Calculated properties

Sr8Sb4OH2 [I4/mmm] | vdW-DF | mean atomic volume 30 Å³/atom